DFT results

Q: What does r2SCAN meta-GGA give for HfZr2Si3O12 (I41/amd)?
A: The E_form is -3.43 eV atom⁻¹.

Q: What does r2SCAN meta-GGA give for Fe2Ni3Si (R-3m)?
A: The E_form is -0.21 eV atom⁻¹.

Q: What does r2SCAN meta-GGA give for Pt8Pb (I4/mmm, tetragonal)?
A: The E_form is -0.01 eV atom⁻¹.

Q: What does r2SCAN meta-GGA give for CuRuF8 (P-1, triclinic)?
A: The E_form is -1.71 eV atom⁻¹.

Task: estimate the r²SCAN+rVV10 result for PdGeSe (Pca2_1, orthorhombic).
Answer: E_form -0.45 eV atom⁻¹

Measurements on ZrI2 (phase not stated) find a formation enthalpy of -259 kJ/mol (298 K).
Task: estimate the r²SCAN+D3 result for ZrI2 (Cm).
Answer: E_form -0.99 eV atom⁻¹

Q: What does r2SCAN meta-GGA give for SrGaN (P4/nmm, tetragonal)?
A: The E_form is -0.72 eV atom⁻¹.

Q: What does r2SCAN meta-GGA give for Gd3TlC (Pm-3m, cubic)?
A: The E_form is -0.50 eV atom⁻¹.

Q: What does r2SCAN meta-GGA give for SmZn3N3 (P3m1, trigonal)?
A: The E_form is -0.48 eV atom⁻¹.

Task: estimate the DFT (PBE) result for Cs2Ag2TiTe4 (P42/mcm).
Answer: E_form -0.75 eV atom⁻¹

Q: What does r²SCAN+rVV10 give for BaUO3Br (I4mm, tetragonal)?
A: The E_form is -3.12 eV atom⁻¹.

Task: estimate the r2SCAN meta-GGA result for TlSrO2Cl (C2/m, monoclinic).
Answer: E_form -1.89 eV atom⁻¹